DFT results

Compound & System & Functional & Remark & Result \\
\hline
amorphous SiO$_{2}$ with 1.4 × 10¹⁴ free OH groups/cm² & etch step (*O)2Si(OH)2 + H2O(g) + H2O(g) → (*O)Si(OH)3 + *OH + H2O(g) (H2O breaking the Si-O back bond, with a second H2O as the proton's relay; once the site has reacted with 1 H2O), at the silicon atom originally bound to oxygen at 1.61, 1.63, 1.63 and 1.64 Å, with the 1.61 Å bond being cleaved, 1.45 nm² slab model & HSE06-D3(BJ)//r2SCAN+rVV10 & one patch of a glass that a learned potential made; one site of one small amorphous model; the surface is metastable, as it has a lower form & calculated gap of the thin slab with its surface states (before the step) 7.10 eV; highest occupied level of the slab (before the step, relative to vacuum) -8.76 eV; lowest unoccupied level of the slab (before the step, relative to vacuum) -1.67 eV; calculated gap of the thin slab with its surface states (after the step, with any gaseous product gone) 6.91 eV; highest occupied level of the slab (after the step, with any gaseous product gone, relative to vacuum) -8.76 eV; lowest unoccupied level of the slab (after the step, with any gaseous product gone, relative to vacuum) -1.85 eV \\
Si(111), with one H on each top Si atom & etch step (*Si)GeBr3 + HBr(g) → *SiH + GeBr4(g) (HBr breaking the last Ge-Si back bond), 1.15 nm² cell & HSE06-D3(BJ)//r2SCAN+rVV10 & its k-points omit Γ, so the gap may be too wide & calculated gap of the thin slab with its surface states (before the step) 1.85 eV; highest occupied level of the slab (before the step, relative to vacuum) -5.91 eV; lowest unoccupied level of the slab (before the step, relative to vacuum) -4.06 eV; calculated gap of the thin slab with its surface states (after the step, with any gaseous product gone) 1.85 eV; highest occupied level of the slab (after the step, with any gaseous product gone, relative to vacuum) -5.27 eV; lowest unoccupied level of the slab (after the step, with any gaseous product gone, relative to vacuum) -3.42 eV \\
Si$_{3}$N$_{4}$ (amorphous, surface NH$_{2}$: 4.3 nm⁻², surface NH: 4.3 nm⁻²) & etch step (*N)2(*NH)Si(NH2) + HF(g) + H2O(g) → (*N)2SiF(NH2)···*NH2 + H2O(g) (HF adding across the Si-N back bond (to *NH), with H2O as the proton's relay), at the Si coordinated before reaction to four N (1.71, 1.71, 1.81, 1.85 Å), 1.16 nm² cell & HSE06-D3(BJ)//r2SCAN+rVV10 & one patch of a glass that a learned potential made; one site of one small amorphous model; the surface is metastable, as it has a lower form & calculated gap of the thin slab with its surface states (before the step) 4.34 eV; highest occupied level of the slab (before the step, relative to vacuum) -5.17 eV; lowest unoccupied level of the slab (before the step, relative to vacuum) -0.83 eV \\
Si0.5Ge0.5(100)-(2×1), with one H on each dimer atom & etch step (*Ge)(*Si)(*SiH)Ge(OH) + H2O(g) + H2O(g) → (*Ge)(*Si)Ge(OH)2 + *SiH2 + H2O(g) (H2O breaking the Ge-Si dimer bond, with a second H2O as the proton's relay), at the Ge that starts bonded to O at 1.81, Si at 2.40, Si at 2.48 and Ge at 2.45 Å, whose 2.48 Å bond breaks, 1.22 nm² cell & HSE06-D3(BJ)//r2SCAN+rVV10 & its k-points omit Γ, so the gap may be too wide; one random arrangement of the alloy; the saddle covers only part of the step & calculated gap of the thin slab with its surface states (at the transition state) 2.08 eV \\
clean ($\bar{1}$11) face of m-ZrO$_{2}$ & reaction Ti(OiPr)4 → Ti(OiPr)3* + OiPr* (dissociative adsorption), simulation cell of area 1.33 nm² & HSE06-D3(BJ)//r2SCAN+rVV10 & - & calculated gap of the thin slab with its surface states (before the step) 5.25 eV; highest occupied level of the slab (before the step, relative to vacuum) -7.57 eV; lowest unoccupied level of the slab (before the step, relative to vacuum) -2.32 eV; calculated gap of the thin slab with its surface states (with the products adsorbed) 4.35 eV \\
H-terminated Ge(111) (one H per surface Ge atom) & etch step (*Ge)SiH(OH)2 + HF(g) + H2O(g) → *GeH + H2O(g) + SiHF(OH)2(g) (HF breaking the last Si-Ge back bond, with H2O as the proton's relay), in-plane cell area of 1.25 nm² & r2SCAN+rVV10 & its k-points omit Γ, so the gap may be too wide & calculated gap of the thin slab with its surface states (before the step) 1.48 eV; calculated gap of the thin slab with its surface states (after the step, with any gaseous product gone) 1.49 eV \\